Computed values

compound; system; functional; remark; e²qQ/h for ²⁵Mg [MHz]; Voronoi spin population of the atom [electrons]
magnesia; Ga_Mg-Ga_Mg complex, charge +1, spin 1/2, about C2v symmetry, nucleus: Mg with 6 O at 2.05 to 2.13 Å, 4.32 Å from the atom with the most spin, mean of 2 alike; PBEsol on HSE06 geometries; this charge is never the stable one; -2.45; 0.009